Computed values

Compound, Symmetry, System, Method, Plasma frequency of the conduction electrons [eV]
Mg6Ta2CdC, P-3m1, "wavelength: 532, thickness: 10", "PBEsol, from the optical spectrum", 4.46